{"compound": "L12 FePd₃", "system": "ferromagnetic", "method": "r2SCAN", "a-axis length [Å]": 3.863, "D_calc [g/cm³]": 10.81, "average nearest-neighbor distance ⟨dNN⟩ [Å]": 2.731, "measured": "FePd3 (AuCu3 type, Pm-3m): a = 3.853 Å (partially ordered, 9% Pd on Fe sites, X-ray powder diffraction)"}
{"compound": "Ba₃Ge₂O₆Sr", "space_group": "P3̄m1", "system": "+2% biaxial (101̄0) strain at constant perpendicular cell length", "method": "B1WC", "computed minimum direct band gap [eV]": 3.119}
{"compound": "As₂EuPd₂Sr", "space_group": "Imm2", "method": "HSE06", "computed band gap [eV]": 0.00}
{"compound": "CuInSe₂", "space_group": "C2/m", "method": "PET-OMat-S (machine-learned potential)", "bulk modulus B [GPa]": 56, "measured": "CuInSe2 (chalcopyrite, I-42d): bulk modulus 48 GPa"}
{"compound": "As₃PRh₄V₄", "space_group": "Pm", "method": "PET-OMat-S (machine-learned potential)", "average volume per atom [Å^3/atom]": 14.3}
{"compound": "CBrN", "space_group": "I4mm", "method": "SevenNet-0+D3(BJ) (machine-learned potential)", "minimum optical phonon frequency ω_min at the Γ point (imaginary modes negative) [cm-1]": 90.81}
{"compound": "Cl₄In₂Sn", "space_group": "C2/m", "method": "PBEsol", "minimum optical phonon frequency ω_min at the Γ point (imaginary modes negative) [cm-1]": 32.96}
{"compound": "C₁₀H₆Cl₂N₂S₂", "space_group": "P1̄", "system": "pressurized to 4 GPa", "method": "HSE06+D3(BJ)", "electron effective mass [mₑ]": 0.71}
{"compound": "Ni₄Rh", "space_group": "I4/mmm", "system": "(001)-plane biaxial strain: -2%", "method": "PBEsol", "total magnetic moment per atom [μB/atom]": 0.64}
{"compound": "HfPt₂S₈Sn", "space_group": "P2/m", "method": "vdW-DF3-opt1", "enthalpy of formation [eV atom⁻¹]": -0.79}
{"compound": "Nb5Pt", "space_group": "C2/m", "method": "r2SCAN", "enthalpy of formation [eV atom⁻¹]": -0.28}
{"compound": "AsBaPd", "space_group": "P6̄m2", "method": "PET-MAD-S 1.6 (machine-learned potential)", "GH [GPa]": 24.89, "Young's modulus E in the Hill approximation [GPa]": 66.00, "C11 [GPa]": 111.0, "C12 [GPa]": 73.88, "C13 [GPa]": 30.24, "C33 [GPa]": 92.76}
{"compound": "MgAgAlSe3", "space_group": "Cm", "method": "HSE06", "min. Mg–1NN distance [Å]": 2.533, "longest Mg bond length in the first coordination shell [Å]": 2.619}
{"compound": "1T-S₂Ti", "space_group": "P3̄m1", "method": "LDA", "DOS near EF (about ±0.2 eV) [states/eV per atom]": 0.234, "average Fermi velocity [10⁵ m/s]": 3.764, "GH [GPa]": 43.40, "Young's modulus E in the Hill approximation [GPa]": 104.1, "C11 [GPa]": 161.9, "C12 [GPa]": 33.68}
{"compound": "Cd₃Ga₅Mg", "space_group": "Fmm2", "method": "PBEsol", "DOS near EF (about ±0.2 eV) [states/eV per atom]": 0.361}
{"compound": "MgPb4S2Se3", "space_group": "R3m", "method": "r2SCAN", "average volume per atom [Å^3/atom]": 33.8}